{"compound": "Cr₂Hf₂C₃", "space_group": "R3m", "method": "PET-OMat-S (machine-learned potential)", "K0 [GPa]": 198}
{"compound": "Cd₂HfZrN₄", "space_group": "P2/m", "method": "PBEsol", "elastic-constant Debye temperature TD [K]": 383.9}